compound & symmetry & system & method & cell volume per atom [Å3/atom] \\
\hline
TaSn2Se6 & P-3m1, trigonal & - & optB88-vdW & 26.0 \\
NbW2Mo2 & Fmmm, orthorhombic & +2% biaxial strain in the (100) plane & PET-MAD-S 1.6 (machine-learned potential) & 16.7 \\